DFT results

According to r2SCAN meta-GGA, the substitutional-interstitial Mo-O pair (Mo on the Al site) in CuAl₂ (copper dialuminide) in #140 (θ phase structure, 96-site supercell, 3.68 Å apart, sharing 1 host neighbour, O beside 4 Al) has a change in total relaxation volume on association of the two defects of 0.7 Å^3, a max. displacement of a matrix atom of 0.48 angstrom, a QTAIM atomic charge q(Mo) of -0.64 e, a d_min(Mo-Al) of 2.52 angstrom, a displacement of Mo from the ideal lattice site of 0.65 angstrom and a QTAIM atomic charge q(O) of -1.82 e.
At the r2SCAN meta-GGA level, the H-O pair (interstitial H and O off-centre on a vacant Ir site) in Ir in Fm-3m (108-site supercell, 2.06 Å apart, sharing no host neighbours, H beside 3 Ir, O beside 3 Ir) shows a change in total relaxation volume on association of the two defects of -0.4 Å^3, a max. displacement of a matrix atom of 0.12 angstrom, a QTAIM atomic charge q(H) of -0.04 e, a d_min(H-Ir) of 1.79 angstrom, a QTAIM atomic charge q(O) of -0.81 e and a d_min(O-Ir) of 1.99 angstrom.
According to r2SCAN meta-GGA, the substitutional Ru-F pair (both on Cu sites) in Cu (copper) in #225 (108-site cell, d_pair = 2.26 Å, site-to-site distance 2.53 Å, 2 host neighbors in common) has a change in total relaxation volume on association of the two defects of -0.4 Å^3, a max. displacement of a matrix atom of 0.12 angstrom, a QTAIM atomic charge q(Ru) of -0.08 e, a d_min(Ru-Cu) of 2.54 angstrom, a displacement of Ru from the ideal lattice site of 0.10 angstrom and a QTAIM atomic charge q(F) of -0.74 e.
According to r2SCAN meta-GGA, the Cu-In pair (Cu on Ag's site and In on Ag's site) in Ag in Fm-3m (108-site supercell, 5.02 Å apart, on lattice sites 5.03 Å apart, sharing 2 host neighbours) has a change in total relaxation volume on association of the two defects of 0.6 Å^3, a max. displacement of a matrix atom of 0.07 angstrom, a QTAIM atomic charge q(Cu) of 0.10 e, a d_min(Cu-Ag) of 2.84 angstrom, a displacement of Cu from the ideal lattice site of 0.01 angstrom and a QTAIM atomic charge q(In) of 0.46 e.
At the r2SCAN meta-GGA level, the O-O pair (interstitial O) in Al in Fm-3m (108-site supercell, 3.35 Å apart, sharing no host neighbours, each O beside 4 Al) shows a change in total relaxation volume on association of the two defects of -0.1 Å^3, a max. displacement of a matrix atom of 0.16 angstrom, a QTAIM atomic charge q(O) of -1.86 e and a d_min(O-Al) of 1.87 angstrom.
According to r2SCAN meta-GGA, the substitutional-interstitial Ti-N pair (Ti on the Mo site) in Mo (molybdenum) in #229 (108-site supercell, pair separation 3.52 Å, 2 common host neighbors, N coordinated by 6 Mo) has a change in total relaxation volume on association of the two defects of 0.1 Å^3, a max. displacement of a matrix atom of 0.36 angstrom, a QTAIM atomic charge q(Ti) of 1.21 e, a d_min(Ti-Mo) of 2.74 angstrom, a displacement of Ti from the ideal lattice site of 0.02 angstrom and a QTAIM atomic charge q(N) of -1.51 e.
According to r2SCAN meta-GGA, the substitutional-interstitial Al-H pair (Al on the Ru site) in Ru (ruthenium) in #194 (96-site supercell, pair separation 3.54 Å, 2 common host neighbors, H coordinated by 6 Ru) has a change in total relaxation volume on association of the two defects of -0.1 Å^3, a max. displacement of a matrix atom of 0.04 angstrom, a QTAIM atomic charge q(Al) of 2.00 e, a d_min(Al-Ru) of 2.66 angstrom, a displacement of Al from the ideal lattice site of 0.00 angstrom and a QTAIM atomic charge q(H) of -0.20 e.
At the r2SCAN meta-GGA level, a pair of substitutional platinum atoms on the Ni sublattice of NiSi (nickel monosilicide) in #62 (MnP structure, 96-atom host supercell, relaxed distance 2.82 Å, ideal site distance 2.69 Å, 2 common host neighbors) shows a change in total relaxation volume on association of the two defects of 0.1 Å^3, a max. displacement of a matrix atom of 0.14 angstrom, a QTAIM atomic charge q(Pt) of -1.58 e, a d_min(Pt-Si) of 2.37 angstrom and a displacement of Pt from the ideal lattice site of 0.07 angstrom.
At the r2SCAN meta-GGA level, the complex formed by two interstitial oxygen atoms in Co (cobalt) in #225 (supercell of 108 sites, pair distance 3.66 Å, 1 shared host neighbour, each O with 6 neighbouring Co) shows a change in total relaxation volume on association of the two defects of -0.2 Å^3, a max. displacement of a matrix atom of 0.24 angstrom, a QTAIM atomic charge q(O) of -1.15 e and a d_min(O-Co) of 1.83 angstrom.
According to r2SCAN meta-GGA, the N_Ni–O_Ni defect pair, with both N and O off-center, in NiAl (nickel monoaluminide) in #221 (CsCl prototype, 108-site cell, N–O distance 2.65 Å vs 4.05 Å between their ideal sites, 2 host neighbors in common, N with 4 Al and 1 Ni neighbors, O with 4 Al and 1 Ni) has a change in total relaxation volume on association of the two defects of 0.6 Å^3, a max. displacement of a matrix atom of 0.34 angstrom, a QTAIM atomic charge q(N) of -2.22 e, a d_min(N-Al) of 1.92 angstrom, a displacement of N from the ideal lattice site of 1.28 angstrom and a QTAIM atomic charge q(O) of -1.69 e.